Simulation summary

zinc-blende InP in F-43m, Ta<sub>In</sub>, neutral, 2 unpaired electrons
functional: HSE06 hybrid DFT
remark: from a small supercell, whose images affect the defect strongly
direction-independent on-site spring constant k of tantalum: 15.4 eV/Å²